| Crystal | Space group | Case | Method | Result |
|---|---|---|---|---|
| BaSrMgZnSi₂ | Pmm2, #25 | superlattice period 1 + 1 | r²SCAN | average distance from Zn to its 4 nearest neighbors 2.722 angstrom |
| MgZnPN3 | Cm | 2 + 2 superlattice | HSE | average distance from Zn to its 4 nearest neighbors 2.067 angstrom; average distance from Mg to its 4 nearest neighbors 2.065 angstrom |
| Mg₂Zn₄S₄TeSe | Cm, #8 | - | r²SCAN | average distance from Zn to its 4 nearest neighbors 2.426 angstrom |
| MgZnSbN3 | Cm | 2 + 2 superlattice | HSE | average distance from Zn to its 4 nearest neighbors 2.075 angstrom; average distance from Mg to its 4 nearest neighbors 2.083 angstrom |
| MgZnSi | Pmmn | 2 + 2 superlattice | GGA-PBEsol | average distance from Zn to its 4 nearest neighbors 2.571 angstrom |
| MgZnSe₂ | Cmmm, #65 | superlattice period 1 + 1 | HSE | average distance from Zn to its 4 nearest neighbors 2.482 angstrom |